r2SCAN+rVV10 gives the band of the Si-N stretch of NH bonded to Hf and Si (mixed with the bend of NH bonded to Hf and Si; one mode per cell) at the reacting site after the step N-H* + HfCl4 → N-HfCl3* + HCl on amorphous Si<sub>3</sub>N<sub>4</sub> with 4.3 NH<sub>2</sub>/nm² and 4.3 NH/nm² (cell area 1.2 nm²) (remark: such values missed their lab check in r2SCAN+rVV10; one small patch, and a learned potential made the glass; the product may have lower forms) a harm. freq. of 873 cm⁻¹.

rev-vdW-DF2 gives the band of the Si-O stretch of OH bonded to Si (mixed with the symmetric N-C stretch of CH3 bonded to N; the higher in wavenumber of 2 such; 2 modes per cell) at the reacting site after the step O-H* + Mo(NMe2)4 → O-Mo(NMe2)3* + HNMe2 on hydroxylated (101) face of α-cristobalite SiO<sub>2</sub> with 4.9 OH nm⁻² present as single silanols (cell area 1.6 nm²) (remark: such values missed their lab check in r2SCAN+rVV10; the product may have lower forms) an intensity-weighted average harmonic wavenumber of 931 cm⁻¹.

r2SCAN+rVV10 predicts that a gain peak (mostly the symmetric C-H stretch of CH3 bonded to In; the higher in wavenumber of 2 such) in the infrared difference spectrum (after less before, reacting groups only, field normal to the surface, 20 cm-1 line width) of the step O-H* + InMe3 → O-InMe2* + CH4 on hydroxylated monoclinic HfO<sub>2</sub>(-111) with terminal and bridging OH densities of 2.3 and 2.3 nm⁻² respectively (cell area 1.3 nm²) (remark: such values missed their lab check in r2SCAN+rVV10; noisy force constants; the product may have lower forms) has a harm. freq. of 3026 cm⁻¹.

r2SCAN+rVV10 predicts that the band of the C-H stretch of CH bonded to two C (2 modes per cell) at the reacting site after the step Si-H* + Ir(acac)3 → Si-Ir(acac)2* + Hacac on Si(100)-(2×1), with one H on each dimer atom (1.2 nm² cell) (remark: the product may have lower forms) has an intensity-weighted average harmonic wavenumber of 3178 cm⁻¹, an anharmonic wavenumber estimated from a Morse potential of 3051 cm⁻¹ and a harmonic vibrational frequency upon H-to-D isotopic substitution of 2345 cm⁻¹.